First-principles data

formula, measured, method, heat of formation [eV atom⁻¹]
antifluorite potassium selenide, formation enthalpy -372.6 kJ/mol, rev-vdW-DF2, -1.14